| compound | symmetry | system | functional | result |
|---|---|---|---|---|
| rhombohedral Sr3BiO6 | R-3, no. 148 | tin at the bismuth position, 1 in 4 | TASK | near-Fermi-level density of states (DOS, window half-width ≈ 0.4 eV) 1.167 states/eV per atom |
| ScFe4P2 | P42/mnm | Cu substituting for Fe, 1 in 16 | HSEsol | near-Fermi-level density of states (DOS, window half-width ≈ 0.4 eV) 0.284 states/eV per atom; DOS spin polarization near EF -43.92 %; net spin magnetisation per cell 40.26 Bohr magnetons; maximum local spin moment 2.953 Bohr magnetons |
| monoclinic TiMo6Al | C2/m, no. 12 | neutral vacant molybdenum site (next to 3 Al, 10 Mo and 1 Ti), 24-atom cell | r²SCAN | near-Fermi-level density of states (DOS, window half-width ≈ 0.4 eV) 0.750 states/eV per atom |
| trigonal SrCaZn2Si2 | P-3m1, no. 164 | neutral vacant strontium site, 24-atom cell | GGA-PBEsol | near-Fermi-level density of states (DOS, window half-width ≈ 0.4 eV) 0.405 states/eV per atom |